Compound, Symmetry, Case, Method, Strain normal to the (0001) plane [%]
CaSnC2O6, R-3, "(0001) biaxial strain, ε = +1.5%", hybrid DFT (HSE06), -2.219